{"compound": "OH-terminated amorphous SiO2 (4.1 OH nm⁻²)", "system": "reaction O-H* + MoO2Cl2 → O-MoO2Cl* + HCl at a full inhibitor layer of butylphosphonic acid (bound by BuPO3H2 + OH* → PC4H10O3* + H2O; 3.4 per nm²), less one molecule per cell,, 1.45 nm² slab cell, gas phase at 10 Pa", "method": "transition-state theory on rev-vdW-DF2//r²SCAN+rVV10", "remark": "not checked against measurements; an unconfirmed saddle; one patch of a glass that a learned potential made; the slab has a lower form; with estimated vibrations", "log10 of the rate constant of the reaction from the adsorbed state in s⁻¹ (400 °C)": 5.2}